{"formula": "Zr8ON7", "sg": "Fm-3m", "xc": "r2SCAN", "shear modulus [GPa]": 143, "Young's modulus [GPa]": 360}